DFT results

We ran PBEsol+D3(BJ) on In4Al2NSbAs4 (space group Pm) (remark: doubtful: it includes the strain energy of another functional's geometry) and found that its ΔH_mix relative to In4Al2NSb5 (Pm) and In4Al2NAs5 (Pm) is 15.67 meV/atom.